Computed values

MoBr₄(a) → MoBr₃(a) + Br(a) on the Mo(110) surface with a preadsorbed aluminum density of 14.3 atoms/nm², simulation cell of 1.12 nm² in the surface plane; harmonic transition-state theory on RPBE//rev-vdW-DF2 (remark: may be too fast, as any rise to the separated fragments isn't counted); log10 of the reaction probability per collision from the gas (300 °C) 0.0
reaction Rh(acac)(cod)* → Rh(CH3C(O)CHC(CH2)O)(cod)* + H* on Rh(111) precovered with 23.5 B per nm², 1.57 nm² cell, acac: acetylacetonate, cod: 1,5-cyclooctadiene; harmonic transition-state theory on RPBE//rev-vdW-DF2 (remark: the layer has a lower arrangement that the search missed; the surface itself rearranges; the search may have missed a lower arrangement of the layer; may be too fast, as any rise to the separated fragments isn't counted); log10 of the reaction probability per collision from the gas (300 °C) -17.6